Within r²SCAN+rVV10//rev-vdW-DF2, the reaction Ni(dmap)2* → Ni(CH3N(CH3)CHCH(CH3)O)(dmap)* + H* on Ni/Si-terminated NiSi(111) (dmap: 1-dimethylamino-2-propoxide) (remark: this method puts whole depositions too far uphill) is found to have a reaction energy with each species adsorbed separately of -1.71 eV.
Within optB88-vdW//rev-vdW-DF2, the decomposition of surface-bound C<sub>2</sub>H<sub>5</sub> to surface-bound CH<sub>3</sub>CH and hydrogen adatom on Mo(321) (remark: not checked against measurements) is found to have a reaction energy with each species adsorbed separately of 0.00 eV.
Within r²SCAN+rVV10, the reaction [C2H3O2]* + MoOF4 → F* + [C2H3O2]MoOF3 at a full inhibitor layer of acetic acid (bound by AcOH + OH* → C2H3O2* + H2O; 3.4 per nm²), less one molecule per cell, on amorphous SiO2 with 4.1 OH per nm² (1.45 nm² cell) (remark: not checked against measurements; one patch of a glass that a learned potential made; the slab has a lower form) is found to have a ΔE<sub>rxn</sub> (separated reactants → adsorbed products) of -1.15 eV and a reaction energy between isolated reactants and isolated products of -0.27 eV.
Within r²SCAN+rVV10, the etch step XeF2(g) → F (on 1 W) + XeF (on 3 W) (XeF2 breaking its Xe-F bond) on clean W(110) surface (cell area 1.13 nm²) (remark: not checked against measurements) is found to have a reaction energy ΔE<sub>r</sub> from the isolated reactants to the product of -3.53 eV.
The reaction acetone → C3H5O* + H* (by C-H scission) on clean Ru(0001) surface (supercell area of 1.01 nm²) was studied in rev-vdW-DF2//r²SCAN+rVV10 (remark: not checked against measurements), where its energy of the adsorbed products relative to the separated reactants, with surface annealing equals -1.62 eV.
the reaction AlCpCl* → AlCl* + (Cp)* on Al-terminated Al3Ti(110) was studied in optB88-vdW//rev-vdW-DF2 (remark: this method puts whole depositions too far uphill), where its reaction energy with each species adsorbed separately equals 0.39 eV.
The reaction [C6H5N]H* + Mo(NtBu)2(NMe2)2 → [C6H5N]Mo(NtBu)2(NMe2)* + HNMe2 (Mo(NtBu)2(NMe2)2 = bis(tert-butylimido)bis(dimethylamido)molybdenum) at a full inhibitor layer of aniline (bound by aniline → C6H6N* + ½ H2; 4.5 per nm²), less one molecule per cell, on bare TiN(100) (1.78 nm² cell) was studied in r²SCAN+rVV10 (remark: not checked against measurements), where its reaction energy between isolated reactants and isolated products equals 1.54 eV.
Within ωB97M-V//r²SCAN+rVV10, the etch step HCl(g) → Cl (on 1 Al) + H (on 1 O) (HCl splitting its H-Cl bond, starting over Al and O) on bare (0001) face of alpha-phase Al<sub>2</sub>O<sub>3</sub> (cell area 1.37 nm²) (remark: not checked against measurements) is found to have a reaction energy ΔE<sub>r</sub> from the isolated reactants to the product of -2.19 eV.
Within r²SCAN+rVV10//rev-vdW-DF2, dissociation of adsorbed CN into C and N adatoms on the Si-terminated Mo<sub>3</sub>Si(110) surface (remark: not checked against measurements) is found to have a reaction energy with each species adsorbed separately of 0.48 eV.
Within r²SCAN+rVV10, the reaction CoCp(CO)2 → Co(C5H5)(CO)* + CO* (dissociative adsorption) on Ir(111) clean surface (surface supercell of 1.02 nm²) (remark: not checked against measurements) is found to have a reaction energy at the most stable site found, from separated reactants to product of -3.69 eV.
Within r²SCAN+rVV10//rev-vdW-DF2, RhCl₃(a) + BH₂(a) → RhCl₂(a) + BH₂Cl(a) on a Rh(111) surface (remark: this method puts whole depositions too far uphill; the slab's lower magnetic state isn't used) is found to have a reaction energy with each species adsorbed separately of 0.02 eV.
Within RPBE//rev-vdW-DF2, the breakup of surface-bound HCHO into surface-bound HCO and H fragments on (021)-oriented, Si-terminated C49 TiSi<sub>2</sub> (crystal axes chosen so that a < c < b) (remark: not checked against measurements; the surface itself rearranges) is found to have a reaction energy with each species adsorbed separately of 0.37 eV.
Within HSE06-D3(BJ)//r²SCAN+rVV10, the reaction N-H* + Ru(cymene)(chd) → N-Ru(chd)(cymene·H)* (Ru(cymene)(chd) = (1,3-cyclohexadiene)(p-cymene)ruthenium) on a-Si<sub>3</sub>N<sub>4</sub> with an areal density of 4.3 per nm² for NH<sub>2</sub> and 4.3 per nm² for NH (supercell area of 1.16 nm²) (remark: not checked against measurements; its edge-sharing tetrahedra may be unusually reactive; one patch of a glass that a learned potential made; the slab has a lower form) is found to have a ΔE<sub>rxn</sub> (separated reactants → adsorbed products) of 0.32 eV.
the reaction Mo(N(CH3)2)4(NH)* → Mo(N(CH3)2)4* + NH* on Mo/N-terminated β-Mo2N(001) was studied in RPBE//rev-vdW-DF2 (remark: this method puts whole depositions too far uphill), where its reaction energy with each species adsorbed separately equals 0.20 eV.
the reaction Pt(MeCp)* + H* → Pt* + MeCpH* on Pt(111) (MeCpH: 1-methylcyclopentadiene) was studied in RPBE//rev-vdW-DF2 (remark: this method puts whole depositions too far uphill), where its reaction energy with each species adsorbed separately equals 0.98 eV.
AlCl₃F(a) → AlCl₃(a) + F(a) on IrAl(110)-Al/Ir was studied in optB88-vdW//rev-vdW-DF2 (remark: this method puts whole depositions too far uphill), where its reaction energy with each species adsorbed separately equals 0.28 eV.
Within r²SCAN+rVV10//rev-vdW-DF2, the reaction Ti(N(CH3)2)2(Cp)* → Ti(N(CH3)2)2* + (Cp)* on Al-terminated γ-TiAl(110) (remark: this method puts whole depositions too far uphill; the energy of spin polarization is rev-vdW-DF2's; the slab's lower magnetic state isn't used) is found to have a reaction energy with each species adsorbed separately of 0.72 eV.
Within rev-vdW-DF2//r²SCAN+rVV10, the reaction H2O(g) → OH* + H* (dissociative adsorption) at neighbouring atoms of two dimers in one row (bare Si and bare Si) on clean Si(001)-2×1 (2.36 nm² cell) (remark: not checked against measurements; the path was followed in a higher electronic state) is found to have an overall reaction energy, from the separated reactants to the product of -2.14 eV.
Within r²SCAN+rVV10//rev-vdW-DF2, the dissociation of adsorbed AlHCl<sub>2</sub> into adsorbed AlHCl and Cl on the Al/Sc-terminated Al<sub>3</sub>Sc(111) surface (remark: this method puts whole depositions too far uphill) is found to have a reaction energy with each species adsorbed separately of -0.33 eV.
The reaction OH* + aniline → NHPh* + H2O on Cu<sub>2</sub>O(100) surface bearing 5.6 bridging OH groups per nm², representing the native oxide of copper (supercell area of 1.43 nm²) was studied in HSE06-D3(BJ)//r²SCAN+rVV10 (remark: not checked against measurements), where its ΔE<sub>rxn</sub> (separated reactants → adsorbed products) equals -1.00 eV, its reaction energy between isolated reactants and isolated products equals -0.48 eV and its reaction energy for desorption of the gaseous product equals 0.52 eV.
the reaction MoOBr2* → MoOBr* + Br* on Si-terminated tetragonal MoSi2(112) was studied in optB88-vdW//rev-vdW-DF2 (remark: this method puts whole depositions too far uphill), where its reaction energy with each species adsorbed separately equals -0.64 eV.
Within optB88-vdW//rev-vdW-DF2, the reaction CH2CHCH2* → CH2CHCH* + H* on Al/Rh-terminated RhAl(110) (remark: not checked against measurements) is found to have a reaction energy with each species adsorbed separately of 0.61 eV.
dissociation of adsorbed SiBrN(CH<sub>3</sub>)<sub>2</sub> into SiN(CH<sub>3</sub>)<sub>2</sub>* and Br* on Si-terminated TaSi<sub>2</sub>(10-12) was studied in r²SCAN+rVV10//rev-vdW-DF2 (remark: not checked against measurements), where its reaction energy with each species adsorbed separately equals -0.25 eV.
The reaction HfCl4 → HfCl3* + Cl* at a full inhibitor layer of acetic acid (bound by AcOH + OH* → C2H3O2* + H2O; 6.7 per nm²), less one molecule per cell, on OH-terminated amorphous HfO<sub>2</sub> (6.7 OH nm⁻²) (supercell area of 1.19 nm²) was studied in ωB97M-V//r²SCAN+rVV10 (remark: not checked against measurements; one patch of a glass that a learned potential made), where its ΔE<sub>rxn</sub> (separated reactants → adsorbed products) equals -0.77 eV.